Crystal & Symmetry & Method & Remark & Result \\
\hline
Cl$_{3}$NPr$_{2}$ & Ibam, no. 72 & HSE & 4f levels left out & theoretical electronic band gap 4.4 eV \\
ScZr$_{2}$ & Cmcm, no. 63 & r²SCAN & - & bare plasma frequency ω$_{pl}$ 3.06 eV; RMS Fermi velocity 3.24 ×10⁵ m/s; figure of merit ρ$_{0λ}$ 18.3 ×10⁻¹⁶ Ω m²; minimum unscreened plasma frequency 3.00 eV; largest principal value of ω$_{p}$ 3.13 eV; resistivity–mean free path product along the best axis 17.9 ×10⁻¹⁶ Ω m² \\
MnO$_{16}$P$_{4}$Sb$_{3}$ & Pm, no. 6 & r2SCAN+U & - & principal component of the electric field gradient at the manganese site -3.79 ×10²¹ V/m²; Mn quadrupolar asymmetry parameter η$_{Q}$ 0.76; magnitude of C$_{Q}$(Mn) 30.3 MHz; highest pure quadrupole resonance frequency of manganese 8.33 MHz \\
Np$_{3}$O$_{14}$Rb$_{2}$Te$_{2}$ & P$\bar{1}$, no. 2 & r²SCAN & - & Np spin moment magnitude (with SOC) 0.74 Bohr magnetons \\
B$_{2}$Hf$_{2}$NbRu$_{5}$ & P4/mbm, no. 127 & r²SCAN & - & bare intraband plasma frequency ħω_p 2.80 eV; smallest principal Drude plasma energy ħω_p 2.64 eV; lowest plasmon energy 14.96 eV; absorptance averaged over the solar spectrum in the opaque limit 47 %; visible transmittance T$_{vis}$ at a film thickness of 10 nm 13 %; spectral width of the indefinite-permittivity range 0.00 eV \\
Ca$_{3}$Cu$_{2}$Ga$_{4}$ & C2/m, no. 12 & r²SCAN & - & spectral width of the indefinite-permittivity range 0.00 eV; interband ε$_{2}$ averaged over 800–2500 nm 34 \\
AgAlPdTi & F$\bar{4}$3m, no. 216 & r²SCAN & - & bare intraband plasma frequency ħω_p 3.36 eV; lowest plasmon energy 13.18 eV; interband absorption edge 0.31 eV; absorptance averaged over the solar spectrum in the opaque limit 49 %; visible transmittance T$_{vis}$ at a film thickness of 10 nm 33 %; interband ε$_{2}$ averaged over 800–2500 nm 32 \\
H$_{2}$O$_{6}$P$_{2}$Zr & P$\bar{3}$, no. 147 & r2SCAN+rVV10 & - & 2p orbital population per O atom (occupied states) 5.0; normalized first moment of the occupied O 2p projected density of states about the VBM -2.61 eV \\